DFT results

MgBe12C5N2 (I-4m2)
functional: r2SCAN+rVV10
calculated density: 2.55 g/cm^3
energy relative to the most stable decomposition products: 25 meV/atom
atomization energy per atom: 5.34 eV atom⁻¹

CaSe (P6$_{3}$/mmc)
functional: r2SCAN meta-GGA
calculated density: 3.76 g/cm^3
energy relative to the most stable decomposition products: 39 meV/atom
atomization energy per atom: 4.59 eV atom⁻¹
observed: CaSe (Fm-3m): density 3.82 g/cm³, cohesive energy 776 kJ/mol (heats of formation)